Compound & Space group & Case & Method & Remark & Highest optical phonon frequency at Γ [cm^-1] \\
\hline
Ta2W2Nb & C2/m & - & DFT (r2SCAN) & without LO-TO splitting & 216 \\
Hf2SnS4TeSe & Cm & - & rVV10 & without LO-TO splitting & 304 \\
intermetallic Rh10SnPb & C2/m & +1% uniaxial strain parallel to [100] & DFT (r2SCAN) & without LO-TO splitting & 221 \\
TaMoVCrC2 & P4mm & +2% uniaxial strain along [110] & hybrid DFT (HSE06) & without LO-TO splitting & 738 \\
BaMg2SeS2 & Immm & -3% uniaxial strain parallel to [001] & DFT-PBEsol & without LO-TO splitting & 323 \\
bismuth bromide (BiBr3) & C2/m & (001) plane strained biaxially by +1% & rVV10 & without LO-TO splitting & 156 \\
intermetallic NbNi & P4/mmm & cell parameters taken from VNi & hybrid DFT (HSE06) & without LO-TO splitting & 344 \\
intermetallic LaMgNi2Ga2 & P-3m1 & pressure: 6 GPa & PET-OMat-S (machine-learned potential) & without LO-TO splitting & 318 \\
intermetallic Mo3Ag & P2/m & - & DFT-PBEsol & without LO-TO splitting & 238 \\
palladium vanadium oxide (PdV2O6) & P-1 & cell parameters taken from CuV2O6 & DFT-PBEsol & without LO-TO splitting & 932 \\
Hf3S2Se3Te & P3m1 & -2.4% biaxial (0001) strain at constant perpendicular cell length & r2SCAN+D3(BJ) & without LO-TO splitting & 320 \\
hafnium zirconium platinum selenide (HfZrPtSe6) & P3m1 & +2.25% shear, axes [11-20] and [1-100] & rVV10 & without LO-TO splitting & 246 \\
Cs2SrGe2Se2S2 & C2/m & on the lattice of Cs2SrSn2Se2S2 & DFT-PBEsol & without LO-TO splitting & 313 \\
Ag2B2TeS2Se & C2 & (001) plane strained biaxially by +3.6% & DFT-PBEsol & without LO-TO splitting & 625 \\
BaCdOS & P63mc & - & PET-OMAD-S+D3(BJ) (machine-learned potential) & without LO-TO splitting & 516 \\
intermetallic BaGa3Al & I4mm & - & DFT (r2SCAN) & without LO-TO splitting & 275 \\
nickel carbide (Ni2C) & I4/mcm & - & DFT (r2SCAN) & without LO-TO splitting & 437 \\
Ba2O5I & C2 & cell parameters taken from Sr2O5I & SevenNet-0 (machine-learned potential) & without LO-TO splitting & 642 \\
Ga5Al2P3Sb4 & R3m & pressure: 6 GPa & PET-OMAD-S+D3(BJ) (machine-learned potential) & without LO-TO splitting & 475 \\
intermetallic AuNiIn & F-43m & cell parameters taken from AuAgIn & DFT-PBEsol & without LO-TO splitting & 127 \\
Al5PAsSb3 & R3m & - & DFT-PBEsol & without LO-TO splitting & 420 \\
intermetallic MgZrIrIn & F-43m & +1.5% uniaxial strain parallel to [110] & DFT-PBEsol & without LO-TO splitting & 297 \\
intermetallic CuSn & P6/mmm & - & hybrid DFT (HSE06) & without LO-TO splitting & 191 \\
intermetallic Ru2GaAl & Fm-3m & cell parameters taken from Co2GaAl & DFT (r2SCAN) & without LO-TO splitting & 426 \\